First-principles data

amorphous In-Zn oxide (In:Zn = 1:5), H atom (neighbours Zn at 1.61 Å (which has 3 O), Zn at 1.68 Å (3 O), Zn at 2.13 Å (5 O); nearest O at 2.50 and 2.54 Å) at an O vacancy with one H 4.0 Å away (charge -1; as H on metal; the missing O was bonded to 4 Zn; the metals nearest to the vacant site are In at 1.9 Å, Zn at 2.0 Å, Zn at 2.0 Å, Zn at 2.0 Å and In at 3.2 Å) | LAK on r2SCAN geometries (remark: such values missed their lab check, which had only other elements; a learned potential made the glass; it may ionize in a larger cell; metals trap two of the electrons, and in HSE06 such forms are almost never as stable as charge +1) | nuclear quadrupole coupling constant C_Q of ²H: 0.090 MHz | EFG asymmetry parameter η: 0.28
the reaction AlH3(N(CH3)3)* → AlH2(N(CH3)3)* + H* on Ru(0001) precovered with 9.8 O per nm², 1.02 nm² cell | harmonic transition-state theory on optB88-vdW//rev-vdW-DF2 (remark: the same calculation in rev-vdW-DF2 missed its lab check on clean surfaces' barriers; it may split as it lands; the layer rearranges into a higher form than its reference, and a lower one may exist; may be too fast, as any rise to the separated fragments isn't counted) | log10 of the forward rate constant in s⁻¹ at 200 °C: 7.2 | log10 of the forward rate constant in s⁻¹ at 300 °C: 8.2 | log10 of the forward rate constant in s⁻¹ at 400 °C: 8.9
amorphous HfO2 film on amorphous Al2O3, Hf atom (bonded to 5 O at 1.97 to 2.11 Å; 6.0 Å from the defect's centre; 0.8 Å into the amorphous HfO2 from the interface) at interstitial H (charge +1; 1.9 Å into the amorphous Al2O3 from the interface) in a stack | PBEsol ΔSCF on HSE06 geometries (remark: atoms' shifts narrowly missed their lab check; one small model of the interface; the frozen core made Hf's shifts 21% too large in test molecules) | Hf 4f CLS vs. mean BE inside defect-free a-HfO2: 0.17 eV | Hf 4f initial-state shift with respect to the average binding energy in the interior of the amorphous HfO2 without the defect: -0.03 eV | final-state shift ΔEFS(Hf 4f) vs. the mean line inside a-HfO2 without the defect: 0.20 eV
reactant complex of the gas-phase ligand exchange Rh(EtCp)(chd) + Al(CH3)3 → Rh(CH3)(chd) + Al(EtCp)(CH3)2, singlet; chd: 1,3-cyclohexadiene | ωB97X-D3(BJ) | scissile Rh–C bond distance: 2.21 angstrom | rhodium-carbon bond order from Mayer analysis for the bond that the reaction breaks: 1.89 | scissile Al–C bond distance: 1.97 angstrom | aluminum-carbon bond order from Mayer analysis for the bond that the reaction breaks: 1.07 | Rh–C distance (bond formed in the reaction): 3.84 angstrom | Mayer bond order of the Rh–C bond formed in the reaction: 0.00
silylated a-SiO2 (OSiMe3: 2.1 nm⁻², OH: 2.1 nm⁻²), etch step (*O)3Si(OH) + HF(g) + NH3(g) → (*O)3SiF + H2O(g) + NH3(g) (HF replacing OH, with NH3 as the proton's relay), at the Si that starts bonded to O at 1.60, O at 1.61, O at 1.62 and O at 1.65 Å, whose 1.62 Å bond breaks, 1.45 nm² cell | RPBE//r2SCAN+rVV10 (remark: not checked against measurements; a proton is already shared or passed in the adsorbed state; one patch of a glass that a learned potential made; one site of one small amorphous model) | E(slab with both reactants co-adsorbed) − E(slab) − ΣE(isolated molecules): -0.34 eV
bilayer of GaSe-type In2SeTe (Se-In-In-Te from the bottom) in AbbA BaaB stacking, sites lettered from the bottom, anions in capitals | optB86b-vdW (remark: not checked against measurements) | absolute VBM position (referenced to the vacuum above): -5.250 eV | E_CBM − E_vac (top side): -4.464 eV
reaction 1/2 [Cu(Me-amd)]2(g) + 1/2 Al(CH3)3(g) → Cu(s) + 1/2 Al(Me-amd)(CH3)2(g) + 1/2 HMe-amd(g) + 1/4 C2H4(g), HMe-amd: N,N'-dimethylacetamidine, Me-amd: N,N'-dimethylacetamidinate | optB88-vdW//rev-vdW-DF2 (remark: this method missed its lab check, putting depositions too far uphill) | electronic reaction energy ΔEr: -1.06 eV | Gibbs reaction energy at 200 °C, all gases at 1 bar each: -1.26 eV | Gibbs reaction energy at 300 °C, all gases at 1 bar each: -1.30 eV | Gibbs reaction energy at 400 °C, all gases at 1 bar each: -1.35 eV
Ga1 N1, complex formed by substitutional Mn on the Ga site and substitutional B on the Ga site, charge 0, C1 symmetry, local vibrational mode: the 9th highest of 9, in a phonon gap | DFT (r2SCAN) | kinetic energy fraction of the mode localized on a Mn atom near the defect: 0.03 | mode kinetic energy fraction on N at 1.68 Å from the defect's B: 0.03
Hf1 O4 Zr1 in Pc, no. 7, complex formed by substitutional Ti on the Hf site and substitutional N on the O site, polar orthorhombic phase, Hf and Zr in alternate (001) planes, charge +1, on the O site with 2 Hf at 2.04 to 2.14 Å and 1 Zr at 2.17 Å | DFT (r2SCAN) (remark: such values missed their lab check) | initial-state shift in O 1s core-electron binding energy (ΔCEBE) from its perfect-crystal value, for a single atom 4.8 Å from the defect center: 0.24 eV
α-AlF3(01-12), 5c site, ligand transfer F* + Zn(C2H5)2 → C2H5* + ZnF(C2H5), which hands C2H5 to a top Al atom (originally bonded to 5 F), 1.92 nm² cell | rev-vdW-DF2//r2SCAN+rVV10 (remark: r2SCAN+rVV10 missed its lab check on barriers; a lower path may exist) | Ea from the adsorbed state: 0.68 eV | transition-state energy relative to the separated reactants: -0.30 eV | backward barrier from the adsorbed product state: 0.06 eV
HfO2 in Pca21, N on O's site next to Ti on Hf's site, charge +3, at a 3-fold site of O, C1 symmetry | PBEsol at r2SCAN's lattice (remark: the structure may be metastable in r2SCAN) | average N–O bond length over 2 bonds to the defect N: 1.439 angstrom
N1 V2 in P-31m, no. 162, vacancy-assisted Pd migration, on V's site, paired with a vacancy of V | PBEsol on r2SCAN geometries (remark: not checked against measurements; activation energies built on it missed their lab check) | barrier to long-range 3D migration: 2.83 eV | energy of the highest solute–vacancy exchange transition state above the lowest-energy solute–vacancy pair: 0.99 eV
regular Ge-Ge bond with an added H atom near the nitrided GeO2/Ge(001) interface, 1.1 Å into the Ge from interface 2 | DFT (r2SCAN) (remark: one site in one model; the passivant doesn't stay bonded at the defect; this method missed its lab check) | N-H bond length, charge state +1: 1.029 angstrom | harmonic N-H stretch wavenumber, charge state +1: 3317 cm^-1 | N-H stretch wavenumber with anharmonic correction, charge +1: 3152 cm^-1 | harmonic ν̃(N–D) for defect charge +1: 2424 cm^-1 | anharmonic ν(N-D), q = +1: 2335 cm^-1
Ga1 In1 O4 Zn1 in R3m, no. 160, substitutional Re on the In site, ordered model, charge +1, 3 unpaired electrons, no free-carrier scattering, 1e20 defects/cm³ | r2SCAN + T-matrix and Boltzmann transport (remark: this method missed its lab check on dopants that give free carriers; the defect's scattering is probably a little low; leaves out scattering by the defect's spin or reorientation; the real, disordered material conducts heat much less well) | mean phonon-defect scattering rate τ⁻¹ at 0.5 THz from the force-constant perturbation VK alone: 0.0037 ns⁻¹ | mean phonon-defect scattering rate τ⁻¹ at 1 THz from the force-constant perturbation VK alone: 0.056 ns⁻¹ | mean phonon-defect scattering rate τ⁻¹ at 1.5 THz from the force-constant perturbation VK alone: 0.33 ns⁻¹ | mean phonon-defect scattering rate τ⁻¹ at 2 THz from the force-constant perturbation VK alone: 1.5 ns⁻¹ | mean phonon-defect scattering rate τ⁻¹ at 3 THz from the force-constant perturbation VK alone: 37 ns⁻¹ | mean phonon-defect scattering rate τ⁻¹ at 4 THz from the force-constant perturbation VK alone: 20 ns⁻¹
single Mg adatom on the Os(0001) surface | DFT-PBEsol (remark: the same calculation in r2SCAN+rVV10 missed its lab check on metal adatoms) | adsorption energy relative to the free atom (negative = bound): -2.723 eV
Mg-Ti co-doped h-BN-like AlN (16.7% Mg, 16.7% Ti of cation sites), constrained to be planar, clamped to the wurtzite phase's (0001) plane at 0% biaxial strain, one quasi-random Al32Mg8Ti8N48 cell | DFT-PBEsol (remark: the same calculation in HSE06 missed its lab check) | theoretical energy band gap (counting any defect levels): 0.38 eV
rhombohedral Bi2Te3, substitutional Pt on the Bi site | DD-RSH-CAM (remark: spin-orbit coupling matters here, and is left out; less sure for a partly filled d or f shell; this method missed its lab check) | E(+/-) - E_VBM: 0.45 eV | E_CBM - E(+/-): 0.25 eV
zb-GaN:Li,Zr with Li on 12.5% and Zr on 25% of cation sites, stress-free, one quasi-random Ga30Zr12Li6N48 cell | r2SCAN+rVV10 (remark: not checked against measurements) | cell parameter a: 4.628 angstrom
amorphous ternary oxide containing indium and gallium in a mole ratio of 1 to 2, O atom (bonded to 3 Ga at 1.87 to 1.90 Å), defect-free, quenched sample 6 | LAK on r2SCAN geometries (remark: such values missed their lab check; a learned potential made the glass) | ¹⁷O quadrupolar coupling constant C_Q: 6.52 MHz
Mo(110)(2×1)-O at half-monolayer coverage, threefold-hollow sites, one impact of a neutral 50 eV Ar atom, incident at 75° from the normal, on a line that passes 1.77 Å from O 1.1 Å above the top and 0.94 Å from O 1.1 Å above the top, slab at 0 K, depths below the host's highest atom, negative above it | r2SCAN molecular dynamics (remark: one trajectory, not a mean) | potential energy change at 25.9 fs: 0.00 eV | potential energy change at 30.1 fs: 0.30 eV | potential energy change at 60 fs: 1.46 eV | potential energy change at 71.3 fs: 4.98 eV | potential energy change at 86.7 fs: 3.84 eV | potential energy change at 122.5 fs: 3.71 eV
ferroelectric LiNbO3 in R3c, no. 161, substitutional Fe on the Li site, in the growth that favours it most, with chemical potentials relative to the elements of 0 eV for Fe and -2.33 eV for Li | r2SCAN with HSE06 band edges (remark: not checked against measurements) | formation energy in the +6 charge state with the Fermi level at the valence band maximum: -10.94 eV | formation energy in the +4 charge state with the Fermi level at the valence band maximum: -9.86 eV | formation energy in the +3 charge state with the Fermi level at the valence band maximum: -8.29 eV | formation energy in the +2 charge state with the Fermi level at the valence band maximum: -6.80 eV | formation energy in the +1 charge state with the Fermi level at the valence band maximum: -3.48 eV | formation energy in the 0 charge state with the Fermi level at the valence band maximum: 0.80 eV
otherwise H-passivated Ge(001)-(2×1) surface, band of the rock of GeH3 bonded to Ge (2 modes per cell) at the reacting site before the step GeH3* → GeH* + H2(g) (at the two atoms of one dimer (Ge-GeH3 and Ge-H)), 2.6 nm² cell | DFT-PBEsol (remark: not checked against measurements) | out-of-plane IR intensity per cell: 0.5 km/mol
Ru1 Si1 in Pm-3m, no. 221, Nb interstitial migration | optB86b-vdW on r2SCAN geometries (remark: not checked against measurements) | ΔE (true interstitial − most stable form, on a host atom's site): 1.65 eV
amorphous mixed oxide of indium, gallium and zinc in the atomic proportions 5:1:6, In atom (bonded to 5 O; 3.44 Å from the defect) at an O vacancy holding two H (charge +2; as one H on metal and a hydroxyl; the missing O was bonded to 4 Zn; nearest metals Zn at 1.9 Å, Zn at 1.9 Å, Zn at 2.0 Å, Zn at 2.0 Å and Ga at 3.6 Å) | DFT (r2SCAN) (remark: not checked against measurements; a learned potential made the glass; without the cell's charged background, about 0.2 eV higher per unit of positive charge; with the core hole its sign may differ) | ΔEB(In 1s, initial state) with respect to the pristine-film In average: 0.07 eV | initial-state In 1s core-level binding energy shift relative to the same atom in the defect-free structure: 0.09 eV